formula & symmetry & case & method & remark & result \\
\hline
Mn2Pt6Ni & Fmmm & (010) surface, 11.3 Å film & HSE & not the ground state; doubtful: it includes the strain energy of another functional's geometry & surface energy per unit area 1.59 J/m² \\
Sc$_2$FeSi$_2$ & No. 12 & (010) face, 5.9 Å thick layer & GGA-PBEsol & - & net spin moment 0.15 μ_B/atom \\
ZrNiAuAl & No. 164 & (10-10) face, 11.0 Å thick layer & r²SCAN & - & avg. NN distance r$_{NN}$ 2.537 Å; film thickness t from the outermost nuclear positions 9.838 Å; minimum interatomic distance 2.445 Å \\
SrMnAsO6 & P312 & neutral O interstitial, 27-atom cell & GGA-PBEsol & doubtful: the cell isn't fully relaxed & average DOS within approximately ±0.4 eV of the Fermi level 0.270 states/eV per atom; spin polarization ratio near the Fermi energy 97.61 %; total magnetization of the cell 6 μB; highest spin moment of any atom 2.056 μB \\
Mg$_3$CdTi$_4$N$_8$ & No. 1 & - & PET-OMat-S+D3(BJ) (machine-learned potential) & - & ΔH$_f$ -1.23 eV atom⁻¹ \\
Cd$_3$SSe$_2$ & No. 156 & neutral Cd vacancy (site 6 of 6), 36-atom cell, μ$_i$ = μ$_i$(pure element) & MS-PBEl & doubtful: it includes the strain energy of another functional's geometry & E$_{form}$ 3.36 eV \\
LaSnSbO6 & P312, #149 & (11-20) surface, 8.0-Å-thick slab & r²SCAN & - & ionization potential (IP) 7.14 eV \\
La$_3$RhSe$_2$ & No. 139 & (100) face, 8.5 Å thick layer & r²SCAN & - & avg. NN distance r$_{NN}$ 2.849 Å; film thickness t from the outermost nuclear positions 6.801 Å; minimum interatomic distance 2.635 Å \\
TiNi$_4$P$_2$ & No. 136 & (001) face, 7.0 Å thick layer & r²SCAN & - & average DOS within approximately ±0.2 eV of the Fermi level 0.817 states/eV per atom \\
Y4SiPTe2 & P2/m & Sn substituting for Si, 1 in 4 & BEEF-vdW & - & average DOS within approximately ±0.4 eV of the Fermi level 0.299 states/eV per atom \\
LaNiCu$_2$ & No. 194 & - & PET-OMat-S (machine-learned potential) & - & ΔH$_f$ -0.17 eV atom⁻¹ \\
Zr$_2$Pd$_4$ZnAl & No. 164 & (10-10) face, 7.4 Å thick layer & PET-OMat-S (machine-learned potential) & - & surface energy per unit area 1.82 J/m² \\
In$_3$Ga$_2$AlN$_6$ & No. 146 & Si incorporated on the Ga sublattice (site 1 of 2), site fraction 1/4 & SCAN+rVV10 & - & calculated largest energy gap near the Fermi level 0.659 eV; calculated E$_{LUMO}$ − E$_{HOMO}$ 0.000 eV \\
Hf$_3$Sn$_2$S$_2$Se$_8$ & No. 164 & neutral Se vacancy (site 4 of 4), 45-atom cell, μ$_i$ = μ$_i$(pure element) & DFT-LDA & doubtful: it includes the strain energy of another functional's geometry & E$_{form}$ 3.23 eV \\
Sc2Ir3Sn2 & R3m & neutral Sc-on-Sn antisite (7-fold site), 28-atom cell, from the pure elements & DFT-LDA & doubtful: it includes the strain energy of another functional's geometry & E$_{form}$ -0.66 eV \\
Mg$_2$HgZn$_2$Te$_5$ & No. 44 & (100) face, 8.9 Å thick layer & DFT-LDA & - & conduction band minimum below the vacuum level 3.97 eV \\